Relaxed structures from a DFT study of one CO molecule in amorphous GeSe2

They can include metastable forms, forms that only their symmetry keeps from distorting, and reference structures, such as a clean host or a free molecule. Many lattices were held, and may come from another functional. Learned potentials proposed many of the starting structures, and made any amorphous part.

A cell of the film with one added CO (1 C, 34 Ge, 1 O and 68 Se atoms), relaxed in r2SCAN+rVV10:
104
Lattice="14.2692 0.4928 0.2556 0.4714 14.204 0.0246 0.2429 0.0458 15.202" pbc="T T T"
Se 6.667 6.186 0.308
Ge 5.141 4.399 0.394
Se 10.62 5.45 0.449
Se 2.964 5.306 0.495
Ge 3.168 9.092 0.843
Se 5.437 10.146 0.755
Se 1.701 11.324 0.864
Ge 3.466 13.17 0.895
Se 9.321 11.64 0.976
Se 1.486 0.803 1.432
Se 12.164 9.276 1.674
Ge 10.567 13.523 1.756
Ge 7.974 2.628 2.087
Se 8.806 8.054 2.217
Se 5.559 3.07 2.439
Ge 10.089 10.02 2.508
Se 0.5 6.49 2.633
Se 8.275 0.454 2.918
Ge 4.942 10.738 2.936
Se 12.606 13.29 3.002
Se 4.348 13.032 3.132
Se 8.792 4.486 3.315
Se 3.207 9.198 3.372
Se 5.287 6.927 3.521
Ge 13.063 8.414 3.687
Ge 6.496 4.868 3.979
Ge 7.229 8.281 3.957
Se 3.09 4.629 4.33
Se 6.779 10.537 4.455
Ge 0.929 5.422 4.723
Se 10.026 10.911 4.702
Ge 12.238 11.683 4.746
Se 14.089 10.234 4.782
Se 11.172 1.415 4.944
Se 11.393 7.45 5.08
Se 1.024 13.7 5.271
Se 13.526 4.331 5.528
Se 8.181 7.267 5.92
Se 6.231 3.66 6.008
Se 10.238 3.126 6.302
Se 4.289 11.97 6.34
Ge 3.905 4.024 6.503
Se 4.5 8.197 6.536
Ge 13.179 14.592 6.523
Ge 12.812 6.327 6.635
Se 0.672 6.895 6.567
Se 2.415 2.219 6.763
Se 12.245 12.448 6.989
Ge 2.114 12.524 7.042
Se 5.473 0.607 7.399
Ge 6.699 8.304 7.437
Se 1.413 10.326 7.609
Ge 3.794 10.098 7.74
Se 7.298 10.569 7.924
Se 9.568 14.033 8.225
Ge 10.347 1.869 8.296
Se 3.957 5.433 8.422
Ge 3.433 1.04 8.536
Se 12.662 1.425 8.614
Se 11.544 6.072 8.608
Ge 12.686 9.918 8.804
Ge 7.104 0.707 9.105
Se 0.51 3.828 9.096
Se 2.253 13.648 9.139
Se 7.368 3.09 9.382
Se 6.881 7.433 9.635
Se 10.394 9.817 9.724
Ge 2.684 4.205 10.025
Ge 6.534 9.779 10.045
Se 9.611 3.223 10.084
Se 4.205 10.285 10.065
Ge 13.252 5.867 10.293
Se 13.345 11.799 10.332
Se 6.42 13.323 10.498
Se 3.757 2.157 10.601
Se 14.098 8.114 10.551
Ge 11.289 11.266 11.294
Se 2.918 5.592 11.941
Se 12.265 4.617 12.041
Se 10.081 13.175 12.04
O 7.629 1.353 12.19
Se 7.553 10.155 12.155
C 7.77 2.483 12.296
Se 8.805 5.661 12.331
Ge 7.802 12.54 12.286
Se 1.627 9.504 12.503
Se 10.036 7.659 12.744
Ge 13.77 9.002 12.798
Se 0.912 13.504 12.951
Se 4.276 11.405 13.062
Se 0.834 2.982 13.412
Se 11.807 10.154 13.401
Ge 11.8 6.326 13.644
Ge 2.936 3.987 13.729
Ge 2.02 11.525 13.686
Ge 4.731 13.735 13.711
Se 5.013 2.791 13.941
Se 13.891 7.212 14.324
Se 7.102 13.321 14.383
Ge 8.767 5.03 14.621
Ge 0.477 0.954 14.664
Se 11.661 14.362 14.884
Se 8.514 2.684 14.964
Se 12.445 2.067 15.382

A cell of the film with one added CO (1 C, 34 Ge, 1 O and 68 Se atoms), relaxed in r2SCAN+rVV10:
104
Lattice="14.7423 -0.069 0.022 -0.0664 14.4732 -0.4924 0.0221 -0.4959 14.7514" pbc="T T T"
Se 14.595 9.945 -0.254
Se 4.899 13.561 -0.055
Se 5.64 2.892 0.173
Se 2.767 5.664 0.169
Se 6.349 6.351 0.651
Se 3.671 9.745 0.705
Se 10.623 1.77 0.751
Ge 6.888 12.641 0.818
Se 2.346 1.784 1.079
Se 10.188 5.817 1.223
Ge 1.488 10.42 1.409
Ge 4.631 1.191 1.516
Ge 4.323 6.194 1.888
Ge 10.303 3.65 2.182
Ge 8.014 5.704 2.225
Se 6.338 10.8 2.234
Se 1.932 12.647 2.172
Se 8.344 13.829 2.272
C 0.538 4.549 2.494
Ge 3.462 8.374 2.641
Se 13.048 11.53 2.655
Se 1.133 8.717 3.038
Se 8.097 3.506 3.095
O 0.947 5.19 3.342
Se 9.918 10.326 3.26
Se 13.966 0.812 3.448
Ge 14.663 13.084 3.36
Ge 8.074 11.78 3.48
Se 12.168 3.634 3.65
Se 5.205 1.295 3.759
Se 4.678 4.799 3.752
Se 7.929 7.455 3.773
Se 11.806 7.599 4.39
Ge 11.442 11.721 4.381
Ge 2.989 0.529 4.544
Se 4.71 8.877 4.615
Se 10.736 13.991 4.706
Ge 11.81 5.381 5.214
Ge 4.803 6.597 5.327
Ge 14.69 1.095 5.731
Se 7.454 11.924 5.748
Se 0.221 13.297 5.683
Se 1.876 2.475 5.77
Ge 8.422 6.686 5.942
Se 3.888 13.717 5.913
Ge 8.894 13.726 6.23
Se 13.892 5.404 6.35
Se 7.647 1.246 6.381
Se 9.868 4.862 6.472
Ge 11.256 8.686 6.457
Se 12.146 10.889 6.498
Se 2.857 6.137 6.557
Se 8.952 8.771 6.902
Se 6.403 6.011 6.982
Se 12.978 1.693 7.28
Ge 5.569 0.52 7.495
Ge 13.715 3.8 8.048
Se 9.876 13.427 8.395
Se 4.494 2.508 8.455
Ge 3.267 7.414 8.502
Se 12.377 8.044 8.463
Se 1.104 8.327 8.566
Se 5.019 9.046 8.579
Se 6.111 13.472 8.673
Se 1.247 3.749 8.767
Se 2.589 11.977 9.173
Se 8.367 2.43 9.314
Se 8.959 6.18 9.704
Ge 11.333 6.303 9.701
Se 12.159 4.094 9.801
Ge 8.145 0.126 9.882
Se 3.832 5.975 10.312
Ge 4.006 10.409 10.256
Se 8.882 9.941 10.586
Ge 1.692 5.069 10.725
Se 0.218 0.03 10.771
Ge 4.412 2.294 10.82
Ge 0.922 8.623 10.894
Se 14.029 10.279 11.024
Ge 2.174 13.475 10.979
Ge 9.382 7.786 11.425
Se 5.579 11.748 11.429
Ge 7.999 2.615 11.631
Se 11.662 0.96 11.804
Se 5.932 3.789 11.893
Se 0.199 6.53 11.877
Se 11.636 7.249 11.882
Se 2.349 3.014 12.027
Se 2.945 9.169 11.981
Se 4.235 0.267 12.055
Se 8.025 0.317 12.259
Ge 7.236 10.314 12.257
Ge 13.71 0.31 12.807
Se 9.397 4.011 12.917
Se 6.259 8.272 12.918
Ge 14.702 11.317 13.04
Se 2.017 12.562 13.151
Ge 11.105 2.501 13.518
Se 8.368 7.426 13.511
Se 13.052 12.889 13.66
Se 13.07 3.834 13.754
Se 8.452 11.535 13.858
Se 14.348 1.995 14.435
Ge 3.401 2.933 14.444

A cell of the film with one added CO (1 C, 34 Ge, 1 O and 68 Se atoms), relaxed in r2SCAN+rVV10:
104
Lattice="14.7423 -0.069 0.022 -0.0664 14.4732 -0.4924 0.0221 -0.4959 14.7514" pbc="T T T"
Se 14.67 9.931 -0.257
Se 4.883 13.547 -0.07
Se 5.591 2.888 0.193
C 11.156 9.347 0.151
Se 2.627 5.59 0.344
Se 10.632 1.787 0.731
Se 6.294 6.331 0.658
Se 3.71 9.707 0.734
Ge 6.859 12.631 0.824
Se 2.308 1.724 1.091
Se 10.165 5.849 1.189
Ge 1.534 10.409 1.423
Ge 4.601 1.164 1.518
Ge 4.293 6.153 1.938
Ge 10.329 3.686 2.145
Ge 8 5.698 2.204
Se 1.951 12.64 2.188
Se 6.315 10.812 2.267
Se 8.33 13.835 2.253
Ge 3.477 8.351 2.679
Se 13.055 11.503 2.664
Se 8.134 3.507 3.089
Se 1.148 8.714 3.058
Se 9.897 10.341 3.276
Se 13.938 0.781 3.424
Ge 14.666 13.07 3.356
Se 12.254 3.719 3.539
Ge 8.058 11.804 3.49
Se 5.199 1.269 3.754
Se 4.708 4.778 3.802
Se 7.923 7.452 3.753
Se 11.828 7.638 4.363
Ge 11.436 11.734 4.379
Ge 2.977 0.537 4.542
Se 4.719 8.863 4.653
Se 10.729 14.008 4.691
Ge 11.86 5.408 5.155
Ge 4.837 6.583 5.366
Ge 14.679 1.106 5.692
Se 1.857 2.5 5.731
Se 0.222 13.315 5.677
Se 7.442 11.951 5.758
Ge 8.453 6.679 5.912
Se 3.859 13.748 5.934
Ge 8.889 13.75 6.224
Se 13.935 5.431 6.304
Se 7.635 1.267 6.374
Se 9.922 4.861 6.413
Ge 11.269 8.701 6.439
Se 12.135 10.912 6.501
Se 2.896 6.106 6.596
Se 8.964 8.766 6.88
Se 6.457 6.001 6.998
Se 12.963 1.729 7.223
Ge 5.561 0.543 7.498
Ge 13.737 3.818 7.998
Se 12.392 8.044 8.439
Se 9.877 13.449 8.386
Se 4.505 2.537 8.468
Ge 3.279 7.406 8.528
Se 1.117 8.324 8.574
Se 5.028 9.037 8.592
Se 6.108 13.483 8.665
Se 1.253 3.743 8.758
Se 2.581 11.971 9.166
Se 8.357 2.44 9.316
Se 12.175 4.097 9.749
Se 8.965 6.164 9.655
Ge 11.338 6.297 9.659
Ge 8.141 0.135 9.877
Se 3.825 5.973 10.347
Ge 4.001 10.41 10.254
Se 8.888 9.922 10.601
Ge 1.68 5.061 10.728
Se 0.223 0.038 10.762
Ge 4.401 2.306 10.832
Ge 0.923 8.619 10.902
Se 14.015 10.261 11.043
Ge 2.177 13.478 10.966
Ge 9.367 7.748 11.4
Se 5.583 11.746 11.412
Ge 7.989 2.613 11.633
Se 11.668 0.948 11.79
Se 5.926 3.784 11.916
Se 0.191 6.529 11.877
Se 11.624 7.214 11.853
Se 4.237 0.266 12.043
Se 2.34 3.019 12.044
Se 2.945 9.18 11.988
Ge 7.215 10.289 12.247
Se 8.028 0.314 12.255
Ge 13.715 0.301 12.798
Se 6.215 8.237 12.845
Se 9.398 4.009 12.901
Ge -0.032 11.381 13.023
Se 2.017 12.568 13.137
Ge 11.109 2.501 13.491
Se 8.3 7.349 13.457
Se 13.071 3.84 13.71
Se 13.054 12.886 13.656
Se 8.412 11.505 13.866
O 11.279 9.801 14.284
Se 14.345 2.007 14.416
Ge 3.343 2.913 14.492

A cell of the film with one added CO (1 C, 34 Ge, 1 O and 68 Se atoms), relaxed in r2SCAN+rVV10:
104
Lattice="14.7423 -0.069 0.022 -0.0664 14.4732 -0.4924 0.0221 -0.4959 14.7514" pbc="T T T"
Se 14.617 9.941 -0.235
Se 4.925 13.576 -0.087
Se 5.596 2.919 0.182
Se 2.631 5.616 0.311
Se 10.61 1.772 0.732
Se 6.279 6.364 0.672
Se 3.678 9.717 0.72
Ge 6.898 12.648 0.809
Se 2.319 1.74 1.074
O 13.392 7.058 1.096
Se 10.122 5.826 1.178
Ge 1.513 10.439 1.424
Ge 4.615 1.188 1.506
C 13.994 6.365 1.771
Ge 4.268 6.182 1.936
Ge 10.291 3.668 2.146
Se 1.935 12.683 2.142
Ge 7.968 5.689 2.215
Se 6.335 10.813 2.225
Se 8.352 13.835 2.266
Ge 3.478 8.392 2.691
Se 13.059 11.506 2.659
Se 8.096 3.494 3.09
Se 1.184 8.84 3.163
Se 9.916 10.328 3.249
Ge 14.662 13.083 3.344
Se 13.93 0.795 3.428
Ge 8.074 11.784 3.471
Se 12.207 3.691 3.551
Se 5.197 1.29 3.747
Se 4.685 4.797 3.792
Se 7.948 7.439 3.77
Se 11.821 7.625 4.379
Ge 11.441 11.719 4.376
Ge 2.974 0.548 4.529
Se 4.775 8.881 4.636
Se 10.734 13.989 4.702
Ge 11.844 5.393 5.164
Ge 4.842 6.601 5.355
Ge 14.677 1.106 5.697
Se 1.853 2.504 5.733
Se 7.448 11.918 5.738
Se 0.229 13.312 5.664
Ge 8.451 6.658 5.93
Se 3.86 13.739 5.906
Ge 8.885 13.721 6.22
Se 13.927 5.412 6.295
Se 7.637 1.24 6.363
Se 9.918 4.844 6.439
Ge 11.265 8.686 6.455
Se 12.134 10.896 6.501
Se 2.883 6.16 6.567
Se 8.96 8.75 6.891
Se 6.443 5.985 6.994
Se 12.965 1.718 7.237
Ge 5.557 0.528 7.483
Ge 13.734 3.814 8.003
Se 4.492 2.519 8.45
Se 12.402 8.034 8.448
Se 9.863 13.422 8.387
Ge 3.281 7.429 8.516
Se 1.119 8.343 8.575
Se 5.039 9.05 8.591
Se 1.258 3.754 8.743
Se 6.095 13.468 8.652
Se 2.595 11.971 9.173
Se 8.349 2.423 9.297
Se 8.977 6.163 9.68
Ge 11.349 6.302 9.691
Se 12.183 4.097 9.763
Ge 8.127 0.12 9.866
Se 3.831 5.978 10.319
Ge 4.021 10.416 10.263
Se 8.885 9.916 10.587
Ge 1.685 5.073 10.712
Se 0.211 0.012 10.765
Ge 4.393 2.303 10.816
Ge 0.932 8.629 10.903
Se 14.03 10.275 11.045
Ge 2.175 13.472 10.974
Ge 9.375 7.756 11.419
Se 5.6 11.756 11.423
Ge 7.977 2.608 11.611
Se 11.64 0.897 11.793
Se 5.92 3.788 11.889
Se 0.203 6.537 11.878
Se 11.632 7.23 11.883
Se 4.23 0.272 12.042
Se 2.336 3.028 12.029
Se 2.958 9.176 11.988
Se 8.007 0.311 12.243
Ge 7.243 10.307 12.256
Ge 13.697 0.275 12.797
Se 9.392 3.994 12.882
Se 6.241 8.27 12.897
Ge -0.024 11.379 13.035
Se 2.028 12.563 13.147
Ge 11.084 2.468 13.479
Se 8.332 7.381 13.49
Se 13.051 3.8 13.659
Se 13.062 12.874 13.683
Se 8.466 11.522 13.858
Se 14.33 1.988 14.4
Ge 3.348 2.932 14.474

A cell of the film with one added CO (1 C, 34 Ge, 1 O and 68 Se atoms), relaxed in r2SCAN+rVV10:
104
Lattice="14.7423 -0.069 0.022 -0.0664 14.4732 -0.4924 0.0221 -0.4959 14.7514" pbc="T T T"
Se 14.584 9.929 -0.232
Se 4.885 13.521 -0.076
Se 5.598 2.856 0.19
Se 2.654 5.567 0.311
Se 6.339 6.282 0.621
Se 3.67 9.726 0.71
Se 10.674 1.792 0.752
Ge 6.879 12.627 0.806
Se 2.307 1.706 1.075
Se 10.195 5.841 1.177
Ge 1.48 10.36 1.442
Ge 4.595 1.135 1.511
Ge 4.333 6.124 1.892
Ge 10.379 3.692 2.165
Ge 8.03 5.681 2.192
Se 6.326 10.789 2.222
Se 1.933 12.566 2.288
Se 8.316 13.833 2.262
Ge 3.499 8.315 2.617
Se 13.043 11.498 2.706
Se 1.148 8.553 2.973
Se 8.18 3.502 3.099
Se 9.891 10.34 3.257
Se 13.929 0.782 3.397
Ge 14.637 13.074 3.403
Ge 8.044 11.786 3.475
Se 12.307 3.767 3.552
Se 7.962 7.433 3.743
Se 5.176 1.245 3.751
Se 4.716 4.759 3.771
Se 11.831 7.673 4.389
Ge 11.401 11.739 4.39
Ge 2.952 0.523 4.543
Se 4.77 8.834 4.571
Se 10.694 14.015 4.686
Ge 11.878 5.444 5.177
Ge 4.842 6.571 5.326
Ge 14.637 1.167 5.665
Se 1.846 2.516 5.703
Se 7.42 11.935 5.741
Se 0.123 13.396 5.726
C 1.204 10.396 5.848
Ge 8.454 6.657 5.909
Se 3.843 13.746 5.936
O 2.31 10.587 6.037
Ge 8.856 13.743 6.214
Se 13.944 5.508 6.335
Se 7.61 1.264 6.371
Se 9.946 4.862 6.43
Ge 11.239 8.722 6.461
Se 12.048 10.952 6.537
Se 2.884 6.143 6.553
Se 8.93 8.749 6.88
Se 6.446 5.974 6.971
Se 12.919 1.822 7.18
Ge 5.54 0.544 7.498
Ge 13.741 3.873 8.005
Se 9.846 13.434 8.374
Se 4.49 2.534 8.471
Ge 3.276 7.4 8.514
Se 12.36 8.096 8.474
Se 1.086 8.249 8.606
Se 5.007 9.049 8.563
Se 6.089 13.488 8.666
Se 1.254 3.75 8.755
Se 2.588 11.971 9.188
Se 8.354 2.443 9.314
Se 8.976 6.181 9.702
Ge 11.347 6.326 9.698
Se 12.201 4.133 9.777
Ge 8.127 0.138 9.87
Se 3.848 5.954 10.316
Ge 4.012 10.401 10.257
Se 8.894 9.933 10.587
Ge 1.699 5.06 10.727
Se 0.225 0.012 10.785
Ge 4.4 2.289 10.832
Ge 0.933 8.596 10.931
Se 14.047 10.261 11.039
Ge 2.179 13.46 11
Ge 9.392 7.781 11.431
Se 5.595 11.743 11.41
Ge 7.99 2.612 11.632
Se 11.663 0.945 11.8
Se 5.921 3.772 11.918
Se 0.229 6.511 11.928
Se 11.648 7.25 11.889
Se 2.34 3.006 12.031
Se 2.971 9.15 11.986
Se 4.235 0.257 12.063
Se 8.024 0.312 12.249
Ge 7.245 10.309 12.253
Ge 13.707 0.296 12.81
Se 9.392 4.004 12.914
Se 6.263 8.271 12.922
Ge 14.704 11.3 13.06
Se 2.026 12.526 13.164
Ge 11.112 2.502 13.5
Se 8.37 7.419 13.514
Se 13.077 3.84 13.701
Se 13.061 12.884 13.679
Se 8.456 11.533 13.855
Se 14.35 2.01 14.415
Ge 3.355 2.884 14.473

A cell of the film with one added CO (1 C, 34 Ge, 1 O and 68 Se atoms), relaxed in r2SCAN+rVV10:
104
Lattice="14.7423 -0.069 0.022 -0.0664 14.4732 -0.4924 0.0221 -0.4959 14.7514" pbc="T T T"
Se 14.599 9.975 -0.229
Se 4.918 13.617 -0.042
Se 5.635 2.951 0.2
Se 2.746 5.7 0.215
Se 6.343 6.407 0.677
Se 3.672 9.771 0.733
Se 10.597 1.799 0.778
Ge 6.905 12.698 0.836
Se 2.347 1.818 1.089
Se 10.183 5.844 1.256
Ge 1.491 10.448 1.435
Ge 4.633 1.24 1.537
Ge 4.32 6.227 1.918
Ge 10.279 3.676 2.216
Ge 8.003 5.741 2.247
Se 6.342 10.855 2.245
Se 1.938 12.676 2.2
Se 8.356 13.877 2.303
Ge 3.462 8.404 2.673
Se 13.054 11.555 2.685
O 0.516 4.474 2.767
Se 8.068 3.544 3.119
Se 1.132 8.749 3.067
Se 9.914 10.359 3.281
C 1.099 5.228 3.386
Ge 14.669 13.11 3.39
Se 13.973 0.837 3.48
Ge 8.076 11.823 3.501
Se 12.133 3.636 3.687
Se 5.202 1.337 3.782
Se 4.707 4.839 3.783
Se 7.93 7.487 3.801
Se 11.796 7.609 4.416
Ge 11.443 11.743 4.407
Ge 2.991 0.56 4.567
Se 4.723 8.92 4.633
Se 10.744 14.015 4.736
Ge 11.791 5.391 5.242
Ge 4.8 6.642 5.356
Se 0.23 13.321 5.712
Ge 14.7 1.118 5.761
Se 1.885 2.502 5.808
Se 7.459 11.957 5.772
Se 3.893 13.753 5.936
Ge 8.412 6.712 5.969
Ge 8.899 13.758 6.258
Se 7.652 1.278 6.402
Se 13.879 5.427 6.369
Se 9.852 4.887 6.513
Ge 11.255 8.701 6.482
Se 12.146 10.904 6.522
Se 2.842 6.207 6.575
Se 8.951 8.794 6.93
Se 6.392 6.05 7.015
Se 12.99 1.713 7.314
Ge 5.575 0.557 7.518
Ge 13.72 3.824 8.076
Se 9.885 13.474 8.424
Se 4.501 2.546 8.478
Ge 3.271 7.465 8.525
Se 12.377 8.066 8.49
Se 1.107 8.373 8.598
Se 5.023 9.097 8.601
Se 6.118 13.511 8.697
Se 1.255 3.794 8.789
Se 2.596 12.024 9.209
Se 8.368 2.475 9.336
Ge 11.335 6.329 9.734
Se 12.159 4.118 9.825
Se 8.96 6.222 9.754
Ge 8.148 0.172 9.903
Se 3.844 6.02 10.328
Ge 4.016 10.455 10.286
Se 8.917 9.983 10.618
Ge 1.704 5.116 10.746
Se 0.214 0.066 10.818
Ge 4.411 2.332 10.842
Ge 0.931 8.665 10.927
Ge 2.177 13.517 11.018
Se 14.037 10.322 11.054
Ge 9.405 7.83 11.469
Se 5.597 11.792 11.451
Ge 7.995 2.66 11.652
Se 11.657 0.983 11.852
Se 5.928 3.831 11.913
Se 0.214 6.57 11.909
Se 11.658 7.278 11.912
Se 2.349 3.059 12.047
Se 2.959 9.207 12.008
Se 4.238 0.312 12.086
Se 8.022 0.363 12.28
Ge 7.265 10.371 12.278
Ge 13.708 0.342 12.855
Se 9.391 4.05 12.945
Se 6.289 8.335 12.961
Ge -0.032 11.42 13.051
Se 2.026 12.593 13.186
Ge 11.092 2.535 13.553
Se 8.397 7.491 13.561
Se 13.063 12.921 13.71
Se 13.055 3.871 13.789
Se 8.475 11.604 13.876
Se 14.335 2.038 14.481
Ge 3.395 2.98 14.465

A cell of the film with one added CO (1 C, 34 Ge, 1 O and 68 Se atoms), relaxed in r2SCAN+rVV10:
104
Lattice="14.7423 -0.069 0.022 -0.0664 14.4732 -0.4924 0.0221 -0.4959 14.7514" pbc="T T T"
Se 14.594 9.974 -0.233
Se 4.9 13.611 -0.032
Se 5.636 2.943 0.203
Se 2.758 5.701 0.206
Se 6.344 6.407 0.683
Se 3.67 9.76 0.739
Se 10.602 1.799 0.77
Ge 6.883 12.689 0.852
Se 2.345 1.821 1.095
Se 10.187 5.845 1.263
Ge 1.486 10.439 1.435
Ge 4.629 1.238 1.542
Ge 4.321 6.221 1.923
Ge 10.282 3.672 2.213
Se 1.933 12.664 2.204
Ge 8.006 5.738 2.25
Se 6.321 10.856 2.272
Se 8.338 13.877 2.308
O 0.532 4.427 2.735
Ge 3.454 8.395 2.679
Se 13.047 11.556 2.681
Se 8.071 3.538 3.116
Se 1.121 8.735 3.063
Se 9.902 10.365 3.284
C 1.107 5.171 3.373
Ge 14.664 13.108 3.388
Se 13.974 0.836 3.47
Ge 8.065 11.827 3.515
Se 12.132 3.634 3.69
Se 5.2 1.333 3.787
Se 4.708 4.829 3.785
Se 7.921 7.485 3.803
Se 11.791 7.62 4.413
Ge 11.436 11.751 4.402
Ge 2.989 0.559 4.569
Se 4.709 8.91 4.644
Se 10.741 14.025 4.728
Ge 11.794 5.399 5.237
Ge 4.801 6.63 5.36
Se 0.222 13.326 5.71
Ge 14.696 1.123 5.751
Se 1.883 2.506 5.803
Se 7.462 11.968 5.789
Se 3.893 13.761 5.945
Ge 8.415 6.717 5.971
Ge 8.903 13.772 6.26
Se 7.654 1.289 6.406
Se 13.887 5.437 6.355
Se 9.859 4.895 6.514
Ge 11.252 8.712 6.481
Se 12.142 10.915 6.517
Se 2.846 6.19 6.581
Se 8.948 8.802 6.93
Se 6.398 6.045 7.018
Se 12.987 1.726 7.302
Ge 5.578 0.564 7.524
Ge 13.723 3.835 8.063
Se 9.898 13.491 8.422
Se 4.505 2.553 8.483
Ge 3.276 7.46 8.525
Se 12.383 8.075 8.483
Se 1.113 8.374 8.593
Se 5.028 9.092 8.601
Se 6.128 13.52 8.703
Se 1.252 3.788 8.789
Se 2.601 12.024 9.205
Se 8.374 2.485 9.344
Ge 11.341 6.341 9.731
Se 12.162 4.13 9.813
Se 8.966 6.233 9.752
Ge 8.159 0.181 9.908
Se 3.841 6.018 10.332
Ge 4.018 10.452 10.283
Se 8.924 9.993 10.634
Ge 1.701 5.112 10.744
Se 0.218 0.063 10.809
Ge 4.414 2.334 10.847
Ge 0.931 8.664 10.921
Se 14.037 10.321 11.049
Ge 2.179 13.515 11.015
Ge 9.41 7.834 11.474
Se 5.595 11.789 11.453
Ge 8 2.662 11.661
Se 11.67 1.005 11.837
Se 5.931 3.83 11.922
Se 0.209 6.569 11.9
Se 11.663 7.283 11.914
Se 2.35 3.057 12.048
Se 2.959 9.205 12.005
Se 4.238 0.31 12.088
Se 8.035 0.365 12.285
Ge 7.257 10.364 12.285
Ge 13.713 0.345 12.845
Se 9.4 4.057 12.945
Se 6.281 8.319 12.94
Ge 14.706 11.353 13.07
Se 2.023 12.591 13.183
Ge 11.102 2.543 13.551
Se 8.386 7.481 13.556
Se 13.057 12.925 13.697
Se 13.066 3.874 13.795
Se 8.457 11.587 13.898
Se 14.342 2.034 14.478
Ge 3.398 2.977 14.467
